Within AMSET without the carriers' screening of phonons (r²SCAN's bands fitted to HSE06's, with spin-orbit coupling), YNbNi₂Sn₂ [R3m] is found to have a hole mobility at 600 K (AMSET) of 29 cm²/Vs, an AMSET-calculated p-type power factor maximized over carrier concentration at 600 K of 50.7 μW/(cm K²), a S (AMSET, p = 10¹⁹ cm⁻³, T = 600 K) of 463 uV/K, a ZT_max (p-type, T = 600 K, κph assumed) of 1.33, a hole mobility μh at 600 K along the second-highest-mobility axis (AMSET) of 42 cm²/Vs and a hole POP scattering rate at 600 K (undoped crystal) of 40.0 per ps. the ordered Hg₀.₅Cd₀.₅Te₀.₂₅Se₀.₇₅ (20-1) surface [C2] was studied in r²SCAN+rVV10, where its surface formation energy equals 0.43 J m⁻². alpha-Cu3V2O8 [P-1] was studied in Boltzmann equation in the hybrid HSE06 (remark: without scattering by spins), where its lattice thermal conductivity anisotropy ratio κ_max/κ_min at room temperature (BTE, HSE06) equals 5.06, its HSE06-BTE phonon thermal conductivity at room temperature, minimised over all directions equals 2.34 W/(m·K) and its average lattice thermal conductivity at room temperature (HSE06) equals 7.07 W/(m·K). Fe₄Ir [I4/m] was studied in G0W0@PBEsol, where its G0W0/PBEsol hot-electron lifetime at 2 eV equals 3.1 fs, its inelastic mean free path λ for electrons at 2 eV from one-shot GW with a PBEsol starting point equals 1.1 nm, its inelastic mean free path λ for electrons at 5 eV from one-shot GW with a PBEsol starting point equals 1.0 nm, its PBEsol+G0W0 quasiparticle lifetime of holes 2 eV below the Fermi level equals 3.7 fs, its PBEsol+G₀W₀ inelastic mean free path (IMFP) of 2 eV holes equals 0.8 nm and its PBEsol-based G₀W₀ electron inelastic mean free path ratio (majority over minority spin) at 2 eV equals 12.4. Within hybrid DFT (HSE06), Mg₄V₂O₉ [P-3c1] is found to have a largest eigenvalue of the κl tensor at room temperature (HSE06 + BTE) of 5.42 W/(m·K). the V₅GaC₂ (010) surface [Immm] was studied in DFT (r2SCAN), where its surface formation energy equals 2.79 J m⁻². NdAgHg [P-6m2] was studied in r²SCAN+rVV10, where its formation energy per atom equals -0.46 eV per atom. CaGaTi(PO₄)₃ [R3c] was studied in r²SCAN+U, where its crystallographic density Dx equals 3.24 g cm⁻³ and its energy above the convex hull of competing phases equals 1 meV/atom.